rMS-RPBEl gives a (110) film of Pd2InAl (about 9 Å thick, with Hf for the outermost Al) a density of states within about 0.2 eV of the Fermi energy of 0.563 states/eV per atom.
SOGGA predicts that a (1 1 0)-oriented surface of Au8 Pd1 (space group I4/mmm, No. 139) (18.2 Å film) has a density of states within about 0.2 eV of the Fermi energy of 0.330 states/eV per atom.
HSE06 gives Ti1 V3 (space group P4/nmm, No. 129) a density of states within about 0.2 eV of the Fermi energy of 1.234 states/eV per atom.
r²SCAN predicts that a (1 1 0)-oriented surface of L21 VCo2Ga (4.0 Å film) (remark: doubtful) has a density of states within about 0.2 eV of the Fermi energy of 0.734 states/eV per atom, a spin polarisation in the vicinity of the Fermi level of -22.47 % and a highest spin magnetic moment among all atomic sites of 1.359 μ_B.
HSE06 predicts that the (11-20) surface of Ni3Si4 (space group R-3m) (3.6 Å film) (remark: doubtful) has a density of states within about 0.2 eV of the Fermi energy of 0.254 states/eV per atom.
r²SCAN gives a (11-20)-oriented surface of In1 N1 Zr2 (space group R-3m, No. 166) (6.5 Å film) a density of states within about 0.2 eV of the Fermi energy of 0.549 states/eV per atom.
vdW-DF-cx predicts that a (11-20)-oriented surface of Fe3 Ga2 (space group R-3m, No. 166) (6.1 Å film) has a density of states within about 0.2 eV of the Fermi energy of 0.946 states/eV per atom, a spin polarisation in the vicinity of the Fermi level of -48.42 % and a highest spin magnetic moment among all atomic sites of 2.477 μ_B.
LDA gives a thin film exposing the (001) face of Al1 Au2 (about 11 Å thick, with Ag for the outermost Au) a density of states within about 0.2 eV of the Fermi energy of 0.256 states/eV per atom.
GGA-PBEsol gives Fe2O3 (space group R-3c) a density of states within about 0.2 eV of the Fermi energy of 0.791 states/eV per atom, a spin polarisation in the vicinity of the Fermi level of -98.54 % and a highest spin magnetic moment among all atomic sites of 0.939 μ_B. Experiment gives Fe2O3 (α, corundum, R-3c) an ordered moment of 5 μB (for Fe).
BLYP predicts that a thin film exposing the (10-10) face of Ag5 Pt1 (about 13 Å thick ({11-20} on the underlying hexagonal axes), with Au for the outermost Ag) has a density of states within about 0.2 eV of the Fermi energy of 0.308 states/eV per atom.
r²SCAN gives Cu4 Ni1 (space group I4/mmm, No. 139) a density of states within about 0.2 eV of the Fermi energy of 0.473 states/eV per atom.
HSE06 predicts that the (110) surface of Sc5Pt4Ga (space group P4/mmm) (9.3 Å film) has a density of states within about 0.2 eV of the Fermi energy of 0.337 states/eV per atom.